Simulation summary

free pair of neutral chromium and silver atoms, lowest electronic state found, head-on collision, by centre-of-mass energy | scalar-relativistic MP2 (remark: not checked against measurements) | apsis of the collision at 10 eV 1.597 Å | apsis of the collision at 30 eV 1.336 Å | apsis of the collision at 100 eV 1.052 Å | apsis of the collision at 300 eV 0.818 Å | apsis of the collision at 1000 eV 0.603 Å | apsis of the collision at 3000 eV 0.4215 Å
free pair of neutral rhenium and gold atoms, lowest electronic state found, head-on collision, by centre-of-mass energy | scalar-relativistic Hartree-Fock (remark: not checked against measurements; lacks spin-orbit coupling, which matters here) | apsis of the collision at 1 eV 2.187 Å | apsis of the collision at 3 eV 2.045 Å | apsis of the collision at 10 eV 1.816 Å | apsis of the collision at 30 eV 1.555 Å | apsis of the collision at 100 eV 1.256 Å | apsis of the collision at 300 eV 1.015 Å
Mn–Mn pair (neutral atoms, isolated), lowest electronic state found, head-on collision, by centre-of-mass energy | scalar-relativistic MP2 (remark: not checked against measurements; far from CCSD(T), as second order isn't enough) | apsis of the collision at 10 eV 1.160 Å | apsis of the collision at 30 eV 1.060 Å
an isolated pair of neutral Mo and Ru atoms, lowest electronic state found, head-on collision, by centre-of-mass energy | scalar-relativistic MP2 (remark: not checked against measurements; less sure, as one determinant describes the pair poorly; far from CCSD(T), as second order isn't enough) | apsis of the collision at 1 eV 1.563 Å | apsis of the collision at 3 eV 1.529 Å | apsis of the collision at 10 eV 1.446 Å | apsis of the collision at 30 eV 1.312 Å
free pair of neutral carbon and gallium atoms, lowest electronic state found, head-on collision, by centre-of-mass energy | scalar-relativistic CCSD(T) (remark: not checked against measurements) | apsis of the collision at 1000 eV 0.3598 Å | apsis of the collision at 3000 eV 0.2198 Å
free pair of neutral chromium and iridium atoms, lowest electronic state found, head-on collision, by centre-of-mass energy | scalar-relativistic CCSD(T) (remark: not checked against measurements; lacks spin-orbit coupling, which matters here) | apsis of the collision at 1 eV 1.641 Å | apsis of the collision at 3 eV 1.572 Å | apsis of the collision at 10 eV 1.441 Å | apsis of the collision at 30 eV 1.274 Å | apsis of the collision at 100 eV 1.058 Å
free pair of neutral calcium and silver atoms, lowest electronic state found, head-on collision, by centre-of-mass energy | scalar-relativistic Hartree-Fock (remark: not checked against measurements) | apsis of the collision at 1 eV 2.295 Å | apsis of the collision at 3 eV 2.030 Å | apsis of the collision at 10 eV 1.680 Å | apsis of the collision at 30 eV 1.374 Å | apsis of the collision at 100 eV 1.063 Å | apsis of the collision at 300 eV 0.818 Å
an isolated pair of neutral Ti atoms, lowest electronic state found, head-on collision, by centre-of-mass energy | scalar-relativistic Hartree-Fock (remark: not checked against measurements) | apsis of the collision at 10 eV 1.519 Å | apsis of the collision at 30 eV 1.216 Å | apsis of the collision at 100 eV 0.929 Å | apsis of the collision at 300 eV 0.700 Å | apsis of the collision at 1000 eV 0.4908 Å | apsis of the collision at 3000 eV 0.3285 Å
an isolated pair of neutral Fe and Hg atoms, lowest electronic state found, head-on collision, by centre-of-mass energy | scalar-relativistic MP2 (remark: not checked against measurements; less sure, as one determinant describes the pair poorly) | apsis of the collision at 1 eV 2.251 Å | apsis of the collision at 3 eV 1.982 Å | apsis of the collision at 10 eV 1.695 Å | apsis of the collision at 30 eV 1.429 Å | apsis of the collision at 100 eV 1.127 Å
free pair of neutral chromium and yttrium atoms, lowest electronic state found, head-on collision, by centre-of-mass energy | scalar-relativistic ωB97M-V (remark: not checked against measurements) | apsis of the collision at 1 eV 1.920 Å | apsis of the collision at 3 eV 1.710 Å | apsis of the collision at 10 eV 1.492 Å | apsis of the collision at 30 eV 1.270 Å | apsis of the collision at 100 eV 1.022 Å | apsis of the collision at 300 eV 0.804 Å
free pair of neutral boron and xenon atoms, lowest electronic state found, head-on collision, by centre-of-mass energy | scalar-relativistic r2SCAN (remark: not checked against measurements) | apsis of the collision at 1000 eV 0.414 Å | apsis of the collision at 3000 eV 0.2591 Å
an isolated pair of neutral Pd and Pb atoms, lowest electronic state found, head-on collision, by centre-of-mass energy | scalar-relativistic MP2 (remark: not checked against measurements) | apsis of the collision at 300 eV 1.013 Å | apsis of the collision at 1000 eV 0.759 Å